First-principles data

Compound, Space group, Functional, Remark, Formation energy per atom [eV/atom]
MoHfSi, No. 46, HSE, doubtful: it includes the strain energy of another functional's geometry, -0.56
Ta4WMoPt2, Amm2, AM05, doubtful: it includes the strain energy of another functional's geometry, -0.30
Al4NbLa, No. 216, GGA-PBEsol, -, -0.25
GaAlBP3, P3m1, MACE-MPA-0 (machine-learned potential), -, -0.22
CaMn2As2, P21/m, HSE, doubtful: it relaxed to a cell whose proportions differ from the given one's by over 8%, -0.76
Cs3RbAu2P2, Pm, LDA, -, -0.51
GaW2, No. 140, r²SCAN, -, 0.25
Zn2TiSi, No. 123, r²SCAN, -, -0.33